First-principles data

crystal & symmetry & method & remark & mixing enthalpy with respect to P63/mmc Cu$_{2}$Cd and P63/mmc Ag$_{2}$Cd [meV atom⁻¹] \\
\hline
CdAgCu & Cmcm, No. 63 & DFT-r2SCAN & doubtful: it includes the strain energy of another functional's geometry & 33.05 \\
Cd$_{4}$Ag$_{7}$Cu & P-3m1, No. 164 & PET-OMat-S (machine-learned potential) & doubtful: the cell and its end members may not have kept one structure & 3.005 \\